Calculated properties

Formula  Case  Method  Remark  Intrinsic-atomic-orbital (IAO) charge of Zr (ground state) [e]
orthorhombic Hf₀.₅Zr₀.₅O₂(100) film on an amorphous SiO₂ substrate  Zr atom (bonded to 7 O at 2.09 to 2.32 Å; 3.8 Å from the defect's centre; 3.6 Å into the orthorhombic Hf0.5Zr0.5O2 from the interface) at interstitial H (charge +1; 2.2 Å into the orthorhombic Hf0.5Zr0.5O2 from the interface) in a stack  HSE06 hybrid DFT  one small model of the interface; the alloy is an ordered stand-in  1.64